DFT results

OsCl4 [Cmmm, orthorhombic] | rev-vdW-DF2 | cell volume per atom: 23 Å3/atom
MnPb4 [Fmmm, orthorhombic], ε_biax = -1% in the (001) plane | r²SCAN (remark: not the ground state) | cell volume per atom: 29 Å3/atom
Hf2S2SeTe [Cm, monoclinic], at a pressure of 2 GPa | rev-vdW-DF2 | calculated band gap Eg: 0.0 eV
MnRhTe [F-43m, cubic] | PBEsol+SOC | magnetization M: 1.3 Bohr magnetons per atom
Ag3InSnBi [R3, rhombohedral] | r²SCAN | ΔHf: 0.1 eV per atom
Li2SiF6 [P321, trigonal], fixed Li2GeF6 cell | PBEsol | lowest ω_opt(Γ) (< 0 if imaginary): 69.79 cm^-1 | ⟨ε∞⟩: 1.954 | zero-frequency electronic refractive index (directional average): 1.398 | double refraction (ne − no): -0.009
Nb5RuGe2 [P-4m2, tetragonal] | MACE-MPA-0 (machine-learned potential) | Hill-averaged shear modulus GH: 71.66 GPa | E_VRH: 191.8 GPa | elastic constant C11: 320.5 GPa | elastic constant C12: 125.0 GPa | elastic constant C13: 130.9 GPa | elastic constant C33: 372.7 GPa
Fe5CoRh2 [I4/mmm, tetragonal], ε_biax = -1.5% in the (001) plane | LDA | near-Fermi-level density of states (DOS, window half-width ≈ 0.2 eV): 0.955 states/eV per atom | spin polarization around the Fermi energy: -39.34 % | maximum local spin moment: 2.760 Bohr magnetons | ΔE vs. the undeformed cell: 4.400 meV atom⁻¹ | mean in-plane stress (negative in compression): -3.628 GPa
CaHgGe [Pnma] | MS1 (remark: doubtful) | n(589 nm): 4.019 | extinction coefficient k at 589 nm: 3.873
HfTiW2Si4 [Pmmm, orthorhombic] | r²SCAN | cell volume per atom: 15 Å3/atom
KTaO3 [Cmmm, orthorhombic] | N12-SX | calculated band gap Eg: 3.9 eV; vs lab value: KTaO3 (cubic perovskite, Pm-3m): band gap = 3.57 eV (electroreflectance)
Mn2Ru4SiGe [P4/mmm, tetragonal] | r²SCAN | ΔHf: -0.5 eV per atom
Na4CdAs2 [R-3m, rhombohedral] | PBEsol (remark: doubtful) | ⟨ε∞⟩: 7.001 | zero-frequency electronic refractive index (directional average): 2.646
C5H4N2O2 [P21/m, monoclinic], -1% [010] uniaxial strain | SCAN+rVV10 | calculated minimum direct band gap: 3.186 eV
VHf3S4Te4 [P3m1, trigonal], applied [11-20]–[0001] shear of +1.2% | mBEEF | magnetization M: 0.1 Bohr magnetons per atom
Cr2TiTaN4 [Cm, monoclinic] | PBEsol | avg. NN distance at the Ta site (6 neighbors): 2.168 Å